1. a-SiO2 terminated by OH at an areal density of 4.1 nm⁻², band of the antisymmetric C-H stretch of CH3 bonded to N (mixed with the antisymmetric C-H stretch of CH3 bonded to C; the higher in wavenumber of 2 such; 2 modes per cell) at the reacting site before the step (O)2Hf(NEtMe)2* + H2O → (O)2Hf(NEtMe)(OH)* + HNEtMe (earlier: Hf(NEtMe)4 binds at O-H and loses NEtMe as HNEtMe, then the grafted group loses NEtMe as HNEtMe to another O-H), cell area 1.5 nm²: rev-vdW-DF2 (remark: not checked against measurements; one small patch, and a learned potential made the glass) IR intensity per cell with the field normal to the surface 5.9 km/mol
2. β-Si3N4(0001) with 6.0 NH2 and 6.0 NH per nm², band of the bend of CH bonded to two C and Hf (mixed with the C-C stretch of CH bonded to two C and Hf; the 2nd highest in wavenumber of 5 such; 2 modes per cell) at the reacting site after the step N-H* + HfCp(NMe2)3 → N-Hf(C5H5)(NMe2)2* + HNMe2, 1.5 nm² cell: GGA-PBEsol (remark: not checked against measurements; the product may have lower forms) IR intensity per cell with the field normal to the surface 0.2 km/mol